{"compound": "Cs2AgF3", "space_group": "Immm, No. 71", "method": "r2SCAN", "lowest optical phonon at the zone centre (negative if imaginary) [cm⁻¹]": -96.91, "mean electronic relative permittivity": 2.612, "long-wavelength refractive index (mean over directions)": 1.616}